Computed values

## substitutional N at the O site in a-InGaZnO with In:Ga:Zn = 2:3:1
HSE results
remark: a learned potential made the glass; not checked against measurements, and a related check on crystals missed; a single hole may be bound too weakly
standard deviation among sites of the thermodynamic charge transition level (+1/0): 0.58 eV
standard deviation over sites of the (+1/0) transition level above the valence band maximum: 0.52 eV

## missing oxygen atom in amorphous Sn-Zn oxide with an Sn-to-Zn atomic ratio of 1:1
DD-PBE0 results
remark: a learned potential made the glass; not checked against measurements; some of its traps are shallow in r2SCAN, and may ionise in a larger cell
standard deviation among sites of the thermodynamic charge transition level (+2/0): 0.39 eV
standard deviation over sites of the transition level ε(+2/0), including any exothermic hop at each charge: 0.32 eV
standard deviation across sites of the ε(+2/0) level, with the +2 and 0 states at the same site: 0.26 eV

## missing oxygen atom in amorphous In-Sn oxide with an In-to-Sn atomic ratio of 1:1
HSE results
remark: a learned potential made the glass; not checked against measurements; the RPA puts such levels lower in energy; some of its traps are shallow in r2SCAN, and may ionise in a larger cell
standard deviation among sites of the thermodynamic charge transition level (+2/0): 0.37 eV
standard deviation over sites of the transition level ε(+2/0), including any exothermic hop at each charge: 0.23 eV
standard deviation across sites of the ε(+2/0) level, with the +2 and 0 states at the same site: 0.27 eV

## O_i in amorphous In2O3
HSE results
remark: a learned potential made the glass; not checked against measurements, and a related check on crystals missed
standard deviation among sites of the thermodynamic charge transition level (0/-2): 0.21 eV
standard deviation over sites of the (0/-2) transition level above the valence band maximum: 0.26 eV

## interstitial hydrogen in amorphous indium gallium tin oxide (In:Ga:Sn = 4:1:1)
HISS results
remark: a learned potential made the glass; not checked against measurements; some of its traps are shallow in r2SCAN, and may ionise in a larger cell
standard deviation among sites of the thermodynamic charge transition level (+1/-1): 0.31 eV
standard deviation over sites of the transition level ε(+1/-1), including any exothermic hop at each charge: 0.30 eV

## one H sitting in an O vacancy of amorphous In-Zn oxide having In:Zn = 5:1
r²SCAN results
remark: a learned potential made the glass; not checked against measurements; the RPA puts such levels lower in energy; some of its traps are shallow in r2SCAN, and may ionise in a larger cell; leaves out sites that trap nothing; at some sites another trap is over 1 eV lower
standard deviation among sites of the thermodynamic charge transition level (+1/-1): 0.26 eV
standard deviation over sites of the transition level ε(+1/-1), including any exothermic hop at each charge: 0.21 eV

## an O vacancy in amorphous In-Sn oxide (In:Sn = 9:1)
HSE results
remark: a learned potential made the glass; not checked against measurements; the RPA puts such levels lower in energy; some of its traps are shallow in r2SCAN, and may ionise in a larger cell; leaves out sites that trap nothing; at some sites another trap is over 1 eV lower
standard deviation among sites of the thermodynamic charge transition level (+2/0): 0.49 eV
standard deviation over sites of the transition level ε(+2/0), including any exothermic hop at each charge: 0.44 eV
standard deviation across sites of the ε(+2/0) level, with the +2 and 0 states at the same site: 0.45 eV

## chlorine incorporated in place of oxygen in an amorphous Ga-Zn-O network (Ga-to-Zn ratio of 1 to 2)
HISS results
remark: a learned potential made the glass; not checked against measurements; some of its traps are shallow in r2SCAN, and may ionise in a larger cell
standard deviation among sites of the thermodynamic charge transition level (+1/-1): 0.29 eV